Calculated properties

Crystal	Symmetry	Functional	Result
monoclinic ordered GaTe0.5Se0.5	C2/m, monoclinic	rVV10	shear modulus (Hill average) 14.69 GPa; Young's modulus (Hill average) 37.43 GPa; Poisson's ratio (Hill average) 0.274
hexagonal SrPtIn	P-62m, hexagonal	SevenNet-0 (machine-learned potential)	shear modulus (Hill average) 19.06 GPa; Young's modulus (Hill average) 52.28 GPa; elastic constant C11 93.46 GPa; elastic constant C12 51.84 GPa; elastic constant C13 60.31 GPa; elastic constant C33 78.61 GPa
monoclinic ordered Sn0.25Si0.75	Cm, monoclinic	PBEsol	shear modulus (Hill average) 35.39 GPa; Young's modulus (Hill average) 89.64 GPa; energy of mixing from Si and Sn in the Cmcm structure 94.21 meV/atom; Poisson's ratio (Hill average) 0.266; Vickers hardness (empirical estimate) 5.344 GPa; longitudinal speed of sound in a polycrystal 5.768 km/s
Be2SnSiSb3As	P1	PET-MAD-S 1.6 (machine-learned potential)	shear modulus (Hill average) 38.06 GPa; Young's modulus (Hill average) 94.02 GPa; highest zone-centre vibration of the computed cell 528.6 cm⁻¹; energy of mixing from Be2SnSiAs4 and Be2SnSiSb4 in the I-4 structure 16.86 meV/atom; Poisson's ratio (Hill average) 0.235; longitudinal speed of sound in a polycrystal 4.651 km/s
FePd3Cu	Cmcm	PET-OMat-S (machine-learned potential)	shear modulus (Hill average) 59.56 GPa; Young's modulus (Hill average) 158.1 GPa; Poisson's ratio (Hill average) 0.327; longitudinal speed of sound in a polycrystal 4.744 km/s; transverse speed of sound in a polycrystal 2.403 km/s; elastic Debye temperature 331.8 K
hexagonal CmCl3	P63/m, hexagonal	PBEsol	shear modulus (Hill average) 21.47 GPa; Young's modulus (Hill average) 54.54 GPa; elastic constant C11 55.69 GPa; elastic constant C12 19.04 GPa; elastic constant C13 37.29 GPa; elastic constant C33 77.17 GPa
orthorhombic Y4AsP2Sb	Cmmm, orthorhombic	PET-MAD-S 1.6 (machine-learned potential)	shear modulus (Hill average) 50.74 GPa; Young's modulus (Hill average) 124.0 GPa; highest zone-centre vibration of the computed cell 249.2 cm⁻¹; energy of mixing from Y4As3Sb and Y4P3Sb in the Cmmm structure 11.70 meV/atom; Poisson's ratio (Hill average) 0.222; longitudinal speed of sound in a polycrystal 5.284 km/s
rhombohedral BiBr3	R-3, rhombohedral	rVV10	shear modulus (Hill average) 6.31 GPa; Young's modulus (Hill average) 16.37 GPa; elastic constant C11 23.42 GPa; elastic constant C12 10.61 GPa; elastic constant C13 7.90 GPa; elastic constant C33 21.48 GPa
orthorhombic SrRh5P2	Immm, orthorhombic	PET-OMat-S (machine-learned potential)	shear modulus (Hill average) 60.12 GPa; Young's modulus (Hill average) 159.1 GPa; Poisson's ratio (Hill average) 0.323; longitudinal speed of sound in a polycrystal 5.179 km/s; transverse speed of sound in a polycrystal 2.648 km/s; elastic Debye temperature 349.9 K
orthorhombic B7N4P3	Imm2, orthorhombic	GFN1-xTB (tight binding)	shear modulus (Hill average) 207.6 GPa; Young's modulus (Hill average) 490.6 GPa; Poisson's ratio (Hill average) 0.181; Vickers hardness (empirical estimate) 31.35 GPa
trigonal Sr2MgS3	P-3m1, trigonal	PET-OMat-S (machine-learned potential)	shear modulus (Hill average) 29.47 GPa; Young's modulus (Hill average) 74.87 GPa; elastic constant C11 86.69 GPa; elastic constant C12 39.14 GPa; elastic constant C13 34.82 GPa; elastic constant C33 97.90 GPa
tetragonal BaCaLa	P4/nmm, tetragonal	PET-OMat-S (machine-learned potential)	shear modulus (Hill average) 8.04 GPa; Young's modulus (Hill average) 20.45 GPa; elastic constant C11 31.74 GPa; elastic constant C12 0.95 GPa; elastic constant C13 12.01 GPa; elastic constant C33 21.41 GPa
monoclinic La2Fe2CSi2	C2/m, monoclinic	PET-OMat-S (machine-learned potential)	shear modulus (Hill average) 57.57 GPa; Young's modulus (Hill average) 144.5 GPa; Poisson's ratio (Hill average) 0.255; longitudinal speed of sound in a polycrystal 5.351 km/s; transverse speed of sound in a polycrystal 3.068 km/s; elastic Debye temperature 389.0 K
rhombohedral KCrTe2	R-3m, rhombohedral	r²SCAN	shear modulus (Hill average) 22.67 GPa; Young's modulus (Hill average) 56.20 GPa; largest spin moment on one atom 3.380 μB; Poisson's ratio (Hill average) 0.239; longitudinal speed of sound in a polycrystal 3.696 km/s; transverse speed of sound in a polycrystal 2.163 km/s
monoclinic Sc8AgGa2	C2/m, monoclinic	PET-OMAD-S (machine-learned potential)	shear modulus (Hill average) 20.42 GPa; Young's modulus (Hill average) 55.07 GPa; Poisson's ratio (Hill average) 0.348; longitudinal speed of sound in a polycrystal 4.513 km/s; transverse speed of sound in a polycrystal 2.179 km/s; elastic Debye temperature 263.0 K
hexagonal Y3AuAl3Si2	P-62m, hexagonal	SevenNet-l3i5 (machine-learned potential)	shear modulus (Hill average) 29.20 GPa; Young's modulus (Hill average) 78.63 GPa; elastic constant C11 110.7 GPa; elastic constant C12 68.37 GPa; elastic constant C13 70.06 GPa; elastic constant C33 133.2 GPa